Simulation summary

With SevenNet-l3i5+D3(BJ) (machine-learned potential), we obtain for tetragonal Sc₇GaN₈ (space group I4/mmm, tetragonal) a V/N of 11.1 Å³ per atom.